Computed values

DFT (r2SCAN) run on LiBC4N4 (P-43m) finished: formation energy = 0.12 eV/atom
DFT (r2SCAN) run on HgNiF6 (R-3) finished: formation energy = -1.66 eV/atom
r²SCAN+rVV10 run on SrSe·2H2O (P4mm) finished: formation energy = -1.39 eV/atom
r²SCAN+rVV10 run on RbNaCu2O4 (P21/m) finished: formation energy = -1.15 eV/atom
DFT (PBE) run on V4Mo3Cr2Sn (Cm) finished: formation energy = -0.01 eV/atom
DFT (r2SCAN) run on K2SbBr6 (P21/c) finished: formation energy = -1.23 eV/atom
r²SCAN+U run on CaCo(TeO3)2 (P21/c) finished: formation energy = -1.69 eV/atom
r²SCAN+U run on CaLaNiO4 (I4mm) finished: formation energy = -2.67 eV/atom
DFT (PBE) run on Li2Mn3Si2O8 (P1) finished: formation energy = -2.09 eV/atom
DFT (r2SCAN) run on Cs3LiBS4 (P-1) finished: formation energy = -1.21 eV/atom
DFT (PBE) run on Li2Sc5Ag (P-6m2) finished: formation energy = 0.02 eV/atom
DFT (PBE) run on ThAsTe (P4/nmm) finished: formation energy = -1.17 eV/atom
DFT (r2SCAN) run on CsRbKTe3 (Amm2) finished: formation energy = -1.03 eV/atom
DFT (r2SCAN) run on Eu2IrH5 (I4mm) finished: formation energy = -0.68 eV/atom
DFT (r2SCAN) run on HfNbIr3Zn (P4/nmm) finished: formation energy = -0.73 eV/atom
DFT (PBE) run on vacancy-ordered double perovskite Rb2PtBr6 (Fm-3m) finished: formation energy = -1.03 eV/atom
DFT (r2SCAN) run on Fe3CrO6 (R-3) finished: formation energy = -1.87 eV/atom
DFT (r2SCAN) run on Nb3Mo3Os2 (R32) finished: formation energy = -0.18 eV/atom
DFT (PBEsol) run on Na5Mg3Ti2S10 (C2/m) finished: formation energy = -1.28 eV/atom
DFT (r2SCAN) run on Mn4Pd6Hg5B4 (Immm) finished: formation energy = -0.30 eV/atom
DFT (r2SCAN) run on LuMnN2 (I-42d) finished: formation energy = -1.05 eV/atom
LAK run on ordered Sr0.5Ca2.5P2 (P2/m) finished: formation energy = -1.29 eV/atom
r²SCAN+U run on SrHf(BO3)2 (R-3) finished: formation energy = -3.29 eV/atom
DFT (r2SCAN) run on BaNi2Sb2 (P4/nmm) finished: formation energy = -0.56 eV/atom